Simulation summary

[isotropic Eliashberg theory in PBEsol] PdTcTi2 (Fm-3m, no. 225): Tc (isotropic Migdal–Eliashberg) = 0.3 K